When COOH on F/Mo(321) at an F precoverage of 10.8 atoms/nm² (in-plane cell area 1.11 nm²) is calculated with rev-vdW-DF2 (remark: this method missed its lab check on clean surfaces; the layer rearranges into a higher form than its reference, and a lower one may exist), the E$_{form}$ (ref. H$_{2}$O(g), CH$_{4}$(g), H$_{2}$(g)) is 1.55 eV and the adsorption energy relative to that on the clean surface (positive = destabilized) is 1.17 eV.
When substitutional Al on the Si site near the interface of SiO$_{2}$ on the polar faces of Al$_{0.25}$Ga$_{0.75}$N (5.9 Å into the amorphous SiO2 from interface 1, the metal face, (0001), of Al0.25Ga0.75N against SiO2, at a site bonded to 4 O, Fermi level at the VBM of Al0.25Ga0.75N, against fcc Al and Si) is calculated with HSE (remark: one site in one model; a hybrid's energy for a metal is a doubtful reference; not checked against measurements), the formation energy (q = +1) is 2.63 eV, the formation energy (q = 0) is 2.74 eV and the formation energy (q = -1) is 3.38 eV.
We ran r²SCAN on interstitial C near the interface of nitrided SiO2 on 4H-SiC(11-20) (0.9 Å into the amorphous SiO2 from interface 2, bonded to 1 N at charge +2, bonded to 1 H + 1 O + 2 Si at charge -2, Fermi level at the VBM of 4H-SiC, against graphite) (remark: one site in one model; not checked against measurements) and found that its formation energy (q = +2) is 5.08 eV, its formation energy (q = +1) is 4.59 eV and its formation energy (q = 0) is 4.54 eV.
When Hf(HI)NI3 adsorbed on HfN(100) exposing both Hf and N atoms is calculated with r2SCAN+rVV10//rev-vdW-DF2 (remark: the same calculation in rev-vdW-DF2 missed its lab check), the formation energy referenced to solid Hf and gas-phase HI, NH$_{3}$ and H$_{2}$ is -9.78 eV.
When atomic hydrogen on the silicon-terminated (112) face of tetragonal WSi$_{2}$ precovered with chlorine at 8.0 atoms/nm² (in-plane cell area 1.24 nm²) is calculated with rev-vdW-DF2 (remark: this method missed its lab check on clean surfaces; the surface itself rearranges; the layer rearranges into a lower form than its reference; may include a further rebuilding of the surface), the formation energy referenced to gas-phase H$_{2}$ is 0.11 eV and the adsorption energy relative to that on the clean surface (positive = destabilized) is 0.69 eV.
We ran r²SCAN on an O vacancy near the interface of Al2O3 on Ga-terminated GaAs(001) (0.1 Å into the amorphous Al2O3 from interface 2, the lower cation-terminated (001) face of GaAs against Al2O3, at a site bonded to 1 Al + 2 Ga, Fermi level at the VBM of GaAs, against O2 molecules) (remark: one site in one model; not checked against measurements) and found that its formation energy (q = +1) is 4.79 eV, its formation energy (q = 0) is 4.37 eV, its formation energy (q = -1) is 5.55 eV and its formation energy (q = -2) is 6.94 eV.
We ran optB88-vdW//rev-vdW-DF2 on SiClI$_{2}$ adsorbed on the Si-terminated HfSi(210) surface (b < c < a) (remark: the same calculation in rev-vdW-DF2 missed its lab check; some starts fell apart, so it may be short-lived) and found that its formation energy (gas-phase reference states: HCl, SiH$_{4}$, HI, H$_{2}$) is -4.70 eV.
We ran HSE on an O vacancy near the interface of amorphous Al2O3 on β-Ga2O3(-201) (1.1 Å into the β-Ga2O3 from interface 1, at a site bonded to 3 Ga, Fermi level at the VBM of β-Ga2O3, against O2 molecules) (remark: one site in one model; not converged with the cell's size; not checked against measurements) and found that its formation energy (q = +2) is -0.57 eV.